Within HSE06 (relaxed in HSE06), amorphous InGaZnO4 (quenching rate = 3 K/ps) containing one interstitial O2 molecule (at a site beside a void where it rests at charge 0 as a triplet O2 molecule, with O bonded to In at 2.58 Å, and O bonded to no metal) (remark: a learned potential made the glass; not checked against measurements, and a related check on crystals missed; one site in one model) is found to have an effective correlation energy U of 0.29 eV.
N_O in amorphous In-Ga oxide (In:Ga = 1:5) (at an O site originally bonded to Ga at 1.84 Å, Ga at 1.90 Å, Ga at 1.98 Å) was studied in DFT-r2SCAN (remark: a learned potential made the glass; not checked against measurements, and a related check on crystals missed; a single hole may be bound too weakly; one site in one model; includes a lasting rearrangement of the glass), where its effective correlation energy U equals -0.02 eV.
an O vacancy near the interface of m-HfO2(001) on a-SiO2 (6.2 Å into the amorphous SiO2 from interface 2, at a site bonded to 2 Si) was studied in HISS (remark: one site in one model; includes a wider rearrangement of the stack; not converged with the cell's size; the same calculation in HSE06 missed its lab check), where its effective correlation energy U (charge +1) equals -1.07 eV.
Within DFT-r2SCAN, O interstitial in amorphous In-Ga-O (In:Ga = 2:1) (at a site where it rests at charge 0 as a peroxide ion, with O bonded to In at 2.15 Å, In at 2.15 Å, and O bonded to Ga at 1.93 Å, In at 2.30 Å) (remark: a learned potential made the glass; not checked against measurements, and a related check on crystals missed; a single hole may be bound too weakly; one site in one model) is found to have an effective correlation energy U of -0.72 eV.